DFT results

Formula & Space group & System & Theory & Remark & Result & experiment \\
\hline
molybdenum oxytetrachloride & P$\bar{1}$ & - & r2SCAN+rVV10 & - & formation energy -1.30 eV per atom & MoOCl4 (phase not stated): formation enthalpy -153 kcal/mol (298 K) \\
NaO$_3$Os & Pnma & element: Os & PBEsol+U+V & - & mean U by linear response 4.84 eV; mean V to the ligands by linear response 1.40 eV; d share of the valence-band top by PBEsol+U+V 33 % & - \\
LiNaO$_3$Ti & C2/m & - & DFT-HSE06 & - & volume 9.9 Å³ per atom & - \\
Al$_2$Be$_3$C$_8$Si$_5$ & R3m & - & DFT-r2SCAN & - & density 3.03 g/cm³; energy above competing phases 49 meV/atom; cohesive energy 5.95 eV/atom & - \\
FeCrF6 & R-3 & - & DFT-r2SCAN & - & formation energy -2.86 eV per atom & - \\
C$_4$LaNi$_2$Sc & C2/m & - & DFT-r2SCAN & - & volume 12.2 Å³ per atom & - \\
ZnIn2Te4 & Fd-3m & - & HSE06+D3 & - & computed least direct gap 0.85 eV; density 6.43 g/cm³; energy above competing phases 83 meV/atom & ZnIn2Te4 (I-4): density 5.82 g/cm³ (direct experimental density, not x-ray); ZnIn2Te4 (phase not stated): smallest direct gap 1.87 eV (300 K, unpolarized, reflection) \\
C$_3$TaU$_2$ & R$\bar{3}$m & - & BEEF-vdW & - & density 14.25 g/cm³; states at Fermi level 1.07 per eV per atom & - \\
MgMo2O4 & Fd-3m & - & r2SCAN+U & - & largest atomic moment 1.75 μB; magnetisation 0.00 T; lead of parallel spins over the best other order -217 meV per magnetic atom & - \\
Ba$_3$Cl$_2$In$_2$O$_5$ & I4/mmm & - & DFT-r2SCAN & - & density 5.79 g/cm³; energy above competing phases -4 meV/atom; cohesive energy 4.83 eV/atom & - \\
AlB$_2$CoO$_6$ & R$\bar{3}$ & - & r2SCAN+U & - & density 4.28 g/cm³; energy above competing phases 29 meV/atom & - \\
Au$_3$Br$_2$ & Cmcm & - & DFT-HSE06 & - & computed least direct gap 2.45 eV & - \\
CuF$_6$FeRb$_2$ & I4/mmm & - & r2SCAN+U & the magnetic order is undecided & magnetic moment 0.00 μB per atom & - \\
B$_6$Ba$_3$O$_{16}$Si$_2$ & P$\bar{1}$ & - & DFT-r2SCAN & - & energy above competing phases -18 meV/atom & - \\
CoPd3 & P63/mmc & - & DFT-r2SCAN & - & volume 14.2 Å³ per atom & - \\
silver selenide & P6$_2$22 & - & DFT-r2SCAN & - & formation energy -0.03 eV per atom & Ag2Se (P212121): formation enthalpy -9 kcal/mol (298 K) \\
K$_2$O$_{10}$SbV$_3$ & Pna2$_1$ & - & r2SCAN+U & - & computed least direct gap 1.39 eV & - \\
NdP$_4$RbRu$_4$ & C2/m & - & DFT-r2SCAN & 4f levels left out & computed band gap 0.00 eV & - \\
BaLaNbVO6 & Pc & - & DFT-r2SCAN & - & volume 13.1 Å³ per atom & - \\
C15 Ir$_2$Lu & - & - & DFT-PBE & - & density 17.51 g/cm³; cohesive energy 7.07 eV/atom; states at Fermi level 0.59 per eV per atom & - \\
F$_6$LiPd$_2$ & C2/c & - & DFT-r2SCAN & - & formation energy -1.84 eV per atom & - \\
CoFe$_3$HTi$_4$ & I4mm & - & DFT-r2SCAN & - & magnetic moment 0.24 μB per atom & - \\
HoAu3 & Pm-3m & - & DFT-PBE & 4f moments left out & magnetic moment 0.00 μB per atom & - \\
AlAs & Pbam & - & DFT-HSE06 & - & computed least direct gap 2.34 eV & AlAs (zincblende, F-43m): smallest direct gap 2.95 eV (300 K) \\